Computed values

We ran binary-encounter-Bethe (BEB) theory on Hartree-Fock orbitals with an ωB97M-V threshold on gaseous NHiPr (name: isopropylaminyl radical) (remark: not checked against measurements; its ionization threshold is unsure) and found that its 70 eV total electron ionisation (EI) cross-section is 9.82 Å², its 100 eV total electron ionisation (EI) cross-section is 9.69 Å², its 200 eV total electron ionisation (EI) cross-section is 7.80 Å², its 500 eV total electron ionisation (EI) cross-section is 4.61 Å² and its 1000 eV total electron ionisation (EI) cross-section is 2.80 Å².
We ran binary-encounter-Bethe (BEB) theory on Hartree-Fock orbitals with an ωB97M-V threshold on gaseous V(OH)3 (name: trihydroxovanadium) (remark: not checked against measurements; Hartree-Fock's electronic state may differ from DFT's) and found that its 70 eV total electron ionisation (EI) cross-section is 8.30 Å², its 100 eV total electron ionisation (EI) cross-section is 8.59 Å², its 200 eV total electron ionisation (EI) cross-section is 7.51 Å², its 500 eV total electron ionisation (EI) cross-section is 4.79 Å² and its 1000 eV total electron ionisation (EI) cross-section is 3.00 Å².
When gaseous CoCl(CO) (name: carbonylchlorocobalt) is calculated with binary-encounter-Bethe (BEB) theory on Hartree-Fock orbitals with an ωB97M-V threshold (remark: not checked against measurements; Hartree-Fock's electronic state may differ from DFT's), the 70 eV total electron ionisation (EI) cross-section is 8.21 Å², the 100 eV total electron ionisation (EI) cross-section is 8.26 Å², the 200 eV total electron ionisation (EI) cross-section is 7.03 Å², the 500 eV total electron ionisation (EI) cross-section is 4.46 Å² and the 1000 eV total electron ionisation (EI) cross-section is 2.81 Å².
When gaseous Ru(allyl)Br(CO)2 (name: (allyl)bromodicarbonylruthenium) is calculated with binary-encounter-Bethe (BEB) theory on Hartree-Fock orbitals with an ωB97M-V threshold (remark: not checked against measurements; Hartree-Fock's electronic state may differ from DFT's), the 70 eV total electron ionisation (EI) cross-section is 20.6 Å², the 100 eV total electron ionisation (EI) cross-section is 20.3 Å², the 200 eV total electron ionisation (EI) cross-section is 16.5 Å², the 500 eV total electron ionisation (EI) cross-section is 9.87 Å² and the 1000 eV total electron ionisation (EI) cross-section is 6.04 Å².
We ran binary-encounter-Bethe (BEB) theory on Hartree-Fock orbitals with an ωB97M-V threshold on gaseous GeHEt3 (name: triethylgermane) (remark: not checked against measurements) and found that its 70 eV total electron ionisation (EI) cross-section is 20.7 Å², its 100 eV total electron ionisation (EI) cross-section is 19.9 Å², its 200 eV total electron ionisation (EI) cross-section is 15.5 Å², its 500 eV total electron ionisation (EI) cross-section is 8.93 Å² and its 1000 eV total electron ionisation (EI) cross-section is 5.37 Å².
When gaseous RhBr4 (name: rhodium tetrabromide) is calculated with binary-encounter-Bethe (BEB) theory on Hartree-Fock orbitals with an ωB97M-V threshold (remark: not checked against measurements; its ionization threshold is unsure; Hartree-Fock's electronic state may differ from DFT's), the 70 eV total electron ionisation (EI) cross-section is 18.7 Å², the 100 eV total electron ionisation (EI) cross-section is 17.9 Å², the 200 eV total electron ionisation (EI) cross-section is 13.9 Å², the 500 eV total electron ionisation (EI) cross-section is 8.01 Å² and the 1000 eV total electron ionisation (EI) cross-section is 4.82 Å².
We ran binary-encounter-Bethe (BEB) theory on Hartree-Fock orbitals with an ωB97M-V threshold on gaseous VCl3(NCO) (name: trichloro(isocyanato)vanadium) (remark: not checked against measurements; Hartree-Fock's electronic state may differ from DFT's) and found that its 70 eV total electron ionisation (EI) cross-section is 14.9 Å², its 100 eV total electron ionisation (EI) cross-section is 14.9 Å², its 200 eV total electron ionisation (EI) cross-section is 12.2 Å², its 500 eV total electron ionisation (EI) cross-section is 7.34 Å² and its 1000 eV total electron ionisation (EI) cross-section is 4.50 Å².
We ran binary-encounter-Bethe (BEB) theory on Hartree-Fock orbitals with an ωB97M-V threshold on gaseous AlMe3(thf) (name: trimethyl(tetrahydrofuran)aluminium) (remark: not checked against measurements) and found that its 70 eV total electron ionisation (EI) cross-section is 23.6 Å², its 100 eV total electron ionisation (EI) cross-section is 22.9 Å², its 200 eV total electron ionisation (EI) cross-section is 18.0 Å², its 500 eV total electron ionisation (EI) cross-section is 10.5 Å² and its 1000 eV total electron ionisation (EI) cross-section is 6.35 Å².
When gaseous SnMe3(SiH3) (name: trimethyl(silyl)tin) is calculated with binary-encounter-Bethe (BEB) theory on Hartree-Fock orbitals with an ωB97M-V threshold (remark: not checked against measurements), the 70 eV total electron ionisation (EI) cross-section is 17.3 Å², the 100 eV total electron ionisation (EI) cross-section is 16.4 Å², the 200 eV total electron ionisation (EI) cross-section is 12.4 Å², the 500 eV total electron ionisation (EI) cross-section is 6.99 Å² and the 1000 eV total electron ionisation (EI) cross-section is 4.17 Å².
When gaseous Rh(CO)3(NO) (name: tricarbonyl(nitrosyl)rhodium) is calculated with binary-encounter-Bethe (BEB) theory on Hartree-Fock orbitals with an ωB97M-V threshold (remark: not checked against measurements; its ionization threshold is unsure; Hartree-Fock's electronic state may differ from DFT's), the 70 eV total electron ionisation (EI) cross-section is 14.7 Å², the 100 eV total electron ionisation (EI) cross-section is 15.2 Å², the 200 eV total electron ionisation (EI) cross-section is 13.1 Å², the 500 eV total electron ionisation (EI) cross-section is 8.27 Å² and the 1000 eV total electron ionisation (EI) cross-section is 5.17 Å².
When gaseous SiH(NHMe) (name: hydrido(methylamido)silicon) is calculated with binary-encounter-Bethe (BEB) theory on Hartree-Fock orbitals with an ωB97M-V threshold (remark: not checked against measurements), the 70 eV total electron ionisation (EI) cross-section is 9.09 Å², the 100 eV total electron ionisation (EI) cross-section is 8.62 Å², the 200 eV total electron ionisation (EI) cross-section is 6.60 Å², the 500 eV total electron ionisation (EI) cross-section is 3.77 Å² and the 1000 eV total electron ionisation (EI) cross-section is 2.26 Å².
When gaseous InMe3(thf) (name: trimethyl(tetrahydrofuran)indium) is calculated with binary-encounter-Bethe (BEB) theory on Hartree-Fock orbitals with an ωB97M-V threshold (remark: not checked against measurements), the 70 eV total electron ionisation (EI) cross-section is 24.6 Å², the 100 eV total electron ionisation (EI) cross-section is 24.1 Å², the 200 eV total electron ionisation (EI) cross-section is 19.4 Å², the 500 eV total electron ionisation (EI) cross-section is 11.6 Å² and the 1000 eV total electron ionisation (EI) cross-section is 7.09 Å².
When gaseous Se(OH)(OiPr) (name: hydroxo(isopropoxo)selenium) is calculated with binary-encounter-Bethe (BEB) theory on Hartree-Fock orbitals with an ωB97M-V threshold (remark: not checked against measurements), the 70 eV total electron ionisation (EI) cross-section is 14.5 Å², the 100 eV total electron ionisation (EI) cross-section is 14.3 Å², the 200 eV total electron ionisation (EI) cross-section is 11.6 Å², the 500 eV total electron ionisation (EI) cross-section is 6.90 Å² and the 1000 eV total electron ionisation (EI) cross-section is 4.20 Å².
When gaseous Zr(CF3)(OMe)3 (name: trimethoxo(trifluoromethyl)zirconium) is calculated with binary-encounter-Bethe (BEB) theory on Hartree-Fock orbitals with an ωB97M-V threshold (remark: not checked against measurements; Hartree-Fock's electronic state may differ from DFT's), the 70 eV total electron ionisation (EI) cross-section is 19.4 Å², the 100 eV total electron ionisation (EI) cross-section is 20.1 Å², the 200 eV total electron ionisation (EI) cross-section is 17.4 Å², the 500 eV total electron ionisation (EI) cross-section is 11.0 Å² and the 1000 eV total electron ionisation (EI) cross-section is 6.83 Å².
We ran binary-encounter-Bethe (BEB) theory on Hartree-Fock orbitals with an ωB97M-V threshold on gaseous TeCl(NH2) (name: amidochlorotellurium) (remark: not checked against measurements) and found that its 70 eV total electron ionisation (EI) cross-section is 10.5 Å², its 100 eV total electron ionisation (EI) cross-section is 9.94 Å², its 200 eV total electron ionisation (EI) cross-section is 7.55 Å², its 500 eV total electron ionisation (EI) cross-section is 4.28 Å² and its 1000 eV total electron ionisation (EI) cross-section is 2.56 Å².
We ran binary-encounter-Bethe (BEB) theory on Hartree-Fock orbitals with an ωB97M-V threshold on gaseous SnCl2(OEt) (name: dichloro(ethoxo)tin) (remark: not checked against measurements) and found that its 70 eV total electron ionisation (EI) cross-section is 15.9 Å², its 100 eV total electron ionisation (EI) cross-section is 15.4 Å², its 200 eV total electron ionisation (EI) cross-section is 12.2 Å², its 500 eV total electron ionisation (EI) cross-section is 7.09 Å² and its 1000 eV total electron ionisation (EI) cross-section is 4.28 Å².
When gaseous NiH(acac) (name: (acetylacetonato)hydridonickel) is calculated with binary-encounter-Bethe (BEB) theory on Hartree-Fock orbitals with an ωB97M-V threshold (remark: not checked against measurements; its ionization threshold is unsure; Hartree-Fock's electronic state may differ from DFT's), the 70 eV total electron ionisation (EI) cross-section is 15.8 Å², the 100 eV total electron ionisation (EI) cross-section is 16.0 Å², the 200 eV total electron ionisation (EI) cross-section is 13.6 Å², the 500 eV total electron ionisation (EI) cross-section is 8.55 Å² and the 1000 eV total electron ionisation (EI) cross-section is 5.36 Å².
When gaseous Pt(PF3)4 (name: tetrakis(trifluorophosphine)platinum) is calculated with binary-encounter-Bethe (BEB) theory on Hartree-Fock orbitals with an ωB97M-V threshold (remark: not checked against measurements; Hartree-Fock's electronic state may differ from DFT's), the 70 eV total electron ionisation (EI) cross-section is 22.6 Å², the 100 eV total electron ionisation (EI) cross-section is 24.2 Å², the 200 eV total electron ionisation (EI) cross-section is 22.1 Å², the 500 eV total electron ionisation (EI) cross-section is 14.5 Å² and the 1000 eV total electron ionisation (EI) cross-section is 9.23 Å².
When gaseous GeMe(SiH3) (name: methyl(silyl)germanium) is calculated with binary-encounter-Bethe (BEB) theory on Hartree-Fock orbitals with an ωB97M-V threshold (remark: not checked against measurements), the 70 eV total electron ionisation (EI) cross-section is 11.5 Å², the 100 eV total electron ionisation (EI) cross-section is 10.6 Å², the 200 eV total electron ionisation (EI) cross-section is 7.83 Å², the 500 eV total electron ionisation (EI) cross-section is 4.33 Å² and the 1000 eV total electron ionisation (EI) cross-section is 2.56 Å².
When gaseous ReO2Me (name: methyldioxorhenium) is calculated with binary-encounter-Bethe (BEB) theory on Hartree-Fock orbitals with an ωB97M-V threshold (remark: not checked against measurements; Hartree-Fock's electronic state may differ from DFT's), the 70 eV total electron ionisation (EI) cross-section is 9.48 Å², the 100 eV total electron ionisation (EI) cross-section is 9.57 Å², the 200 eV total electron ionisation (EI) cross-section is 8.04 Å², the 500 eV total electron ionisation (EI) cross-section is 4.94 Å² and the 1000 eV total electron ionisation (EI) cross-section is 3.05 Å².
We ran binary-encounter-Bethe (BEB) theory on Hartree-Fock orbitals with an ωB97M-V threshold on gaseous H2Se (name: hydrogen selenide) (remark: not checked against measurements) and found that its 70 eV total electron ionisation (EI) cross-section is 5.07 Å², its 100 eV total electron ionisation (EI) cross-section is 4.68 Å², its 200 eV total electron ionisation (EI) cross-section is 3.43 Å², its 500 eV total electron ionisation (EI) cross-section is 1.89 Å² and its 1000 eV total electron ionisation (EI) cross-section is 1.11 Å².
We ran binary-encounter-Bethe (BEB) theory on Hartree-Fock orbitals with an ωB97M-V threshold on gaseous SiCl3(StBu) (name: (tert-butanethiolato)trichlorosilane) (remark: not checked against measurements) and found that its 70 eV total electron ionisation (EI) cross-section is 24.8 Å², its 100 eV total electron ionisation (EI) cross-section is 24.0 Å², its 200 eV total electron ionisation (EI) cross-section is 18.7 Å², its 500 eV total electron ionisation (EI) cross-section is 10.8 Å² and its 1000 eV total electron ionisation (EI) cross-section is 6.47 Å².
When gaseous c-Si6H12 (name: cyclohexasilane) is calculated with binary-encounter-Bethe (BEB) theory on Hartree-Fock orbitals with an ωB97M-V threshold (remark: not checked against measurements), the 70 eV total electron ionisation (EI) cross-section is 23.8 Å², the 100 eV total electron ionisation (EI) cross-section is 21.8 Å², the 200 eV total electron ionisation (EI) cross-section is 15.9 Å², the 500 eV total electron ionisation (EI) cross-section is 8.73 Å² and the 1000 eV total electron ionisation (EI) cross-section is 5.14 Å².
When gaseous SiClI2 (name: chlorodiiodosilyl radical) is calculated with binary-encounter-Bethe (BEB) theory on Hartree-Fock orbitals with an ωB97M-V threshold (remark: not checked against measurements), the 70 eV total electron ionisation (EI) cross-section is 15.9 Å², the 100 eV total electron ionisation (EI) cross-section is 14.7 Å², the 200 eV total electron ionisation (EI) cross-section is 10.7 Å², the 500 eV total electron ionisation (EI) cross-section is 5.91 Å² and the 1000 eV total electron ionisation (EI) cross-section is 3.49 Å².
When gaseous AsH(vinyl) (name: hydrido(vinyl)arsenic) is calculated with binary-encounter-Bethe (BEB) theory on Hartree-Fock orbitals with an ωB97M-V threshold (remark: not checked against measurements), the 70 eV total electron ionisation (EI) cross-section is 9.18 Å², the 100 eV total electron ionisation (EI) cross-section is 8.65 Å², the 200 eV total electron ionisation (EI) cross-section is 6.55 Å², the 500 eV total electron ionisation (EI) cross-section is 3.70 Å² and the 1000 eV total electron ionisation (EI) cross-section is 2.21 Å².
When gaseous Te(SiMe3) (name: (trimethylsilyl)tellurium) is calculated with binary-encounter-Bethe (BEB) theory on Hartree-Fock orbitals with an ωB97M-V threshold (remark: not checked against measurements), the 70 eV total electron ionisation (EI) cross-section is 17.2 Å², the 100 eV total electron ionisation (EI) cross-section is 16.1 Å², the 200 eV total electron ionisation (EI) cross-section is 12.1 Å², the 500 eV total electron ionisation (EI) cross-section is 6.82 Å² and the 1000 eV total electron ionisation (EI) cross-section is 4.06 Å².
When gaseous SiHClBr (name: bromochlorosilyl radical) is calculated with binary-encounter-Bethe (BEB) theory on Hartree-Fock orbitals with an ωB97M-V threshold (remark: not checked against measurements), the 70 eV total electron ionisation (EI) cross-section is 10.4 Å², the 100 eV total electron ionisation (EI) cross-section is 9.75 Å², the 200 eV total electron ionisation (EI) cross-section is 7.32 Å², the 500 eV total electron ionisation (EI) cross-section is 4.10 Å² and the 1000 eV total electron ionisation (EI) cross-section is 2.44 Å².
When gaseous CuCl(PMe3) (name: chloro(trimethylphosphine)copper) is calculated with binary-encounter-Bethe (BEB) theory on Hartree-Fock orbitals with an ωB97M-V threshold (remark: not checked against measurements; its ionization threshold is unsure; Hartree-Fock's electronic state may differ from DFT's), the 70 eV total electron ionisation (EI) cross-section is 17.1 Å², the 100 eV total electron ionisation (EI) cross-section is 17.0 Å², the 200 eV total electron ionisation (EI) cross-section is 14.2 Å², the 500 eV total electron ionisation (EI) cross-section is 8.80 Å² and the 1000 eV total electron ionisation (EI) cross-section is 5.49 Å².
When gaseous NbI2 (name: niobium diiodide) is calculated with binary-encounter-Bethe (BEB) theory on Hartree-Fock orbitals with an ωB97M-V threshold (remark: not checked against measurements; Hartree-Fock's electronic state may differ from DFT's), the 70 eV total electron ionisation (EI) cross-section is 15.1 Å², the 100 eV total electron ionisation (EI) cross-section is 13.9 Å², the 200 eV total electron ionisation (EI) cross-section is 10.2 Å², the 500 eV total electron ionisation (EI) cross-section is 5.67 Å² and the 1000 eV total electron ionisation (EI) cross-section is 3.36 Å².
We ran binary-encounter-Bethe (BEB) theory on Hartree-Fock orbitals with an ωB97M-V threshold on gaseous Se(NEtMe)(OH) (name: (ethylmethylamido)(hydroxo)selenium) (remark: not checked against measurements) and found that its 70 eV total electron ionisation (EI) cross-section is 15.6 Å², its 100 eV total electron ionisation (EI) cross-section is 15.3 Å², its 200 eV total electron ionisation (EI) cross-section is 12.2 Å², its 500 eV total electron ionisation (EI) cross-section is 7.17 Å² and its 1000 eV total electron ionisation (EI) cross-section is 4.35 Å².
When gaseous CFI2 (name: fluorodiiodomethyl radical) is calculated with binary-encounter-Bethe (BEB) theory on Hartree-Fock orbitals with an ωB97M-V threshold (remark: not checked against measurements), the 70 eV total electron ionisation (EI) cross-section is 12.2 Å², the 100 eV total electron ionisation (EI) cross-section is 11.5 Å², the 200 eV total electron ionisation (EI) cross-section is 8.78 Å², the 500 eV total electron ionisation (EI) cross-section is 5.03 Å² and the 1000 eV total electron ionisation (EI) cross-section is 3.02 Å².
We ran binary-encounter-Bethe (BEB) theory on Hartree-Fock orbitals with an ωB97M-V threshold on gaseous TeI (name: tellurium monoiodide) (remark: not checked against measurements) and found that its 70 eV total electron ionisation (EI) cross-section is 10.3 Å², its 100 eV total electron ionisation (EI) cross-section is 9.27 Å², its 200 eV total electron ionisation (EI) cross-section is 6.59 Å², its 500 eV total electron ionisation (EI) cross-section is 3.55 Å² and its 1000 eV total electron ionisation (EI) cross-section is 2.08 Å².